Formula & Space group & System & Functional & Result \\
\hline
K$_{5}$NbO$_{5}$ & Pbcm & - & HSE06 & computed band gap 2.9 eV \\
LaPd2Sb2 & P4/nmm & (112) surface & r2SCAN & work function 4.1 eV \\